Simulation summary

Ca2TiO4 (I4/mmm, tetragonal) by B3LYP => theoretical bandgap energy 3.74 eV
BeGeP2(116) (I-42d, tetragonal) by r2SCAN => surface energy per unit area 1.23 J/m^2
TaSi2P4 (R3m, rhombohedral) by r2SCAN+rVV10 => enthalpy of formation -0.37 eV/atom
CsWReSiN6 (I4_1/a, tetragonal) by HSE06 => theoretical min. direct gap 2.03 eV
Ag3NiCoMnO6 (C2, monoclinic) by r2SCAN+U => enthalpy of formation -1.09 eV/atom
RhPdBe2 (Fm-3m, cubic), wavelength: 633, thickness: 10 by PBEsol, from the optical spectrum => intraband plasma energy ħω_p 6.75 eV
Na4SrFe3(PO4)4 (Pm, monoclinic) by r2SCAN+U => average volume per atom 11.8 A^3/atom
beta-silver iodide by optB86b-vdW => enthalpy of formation -0.16 eV/atom [experimental value: formation enthalpy -61.8 kJ/mol (iodargyrite, 298 K)]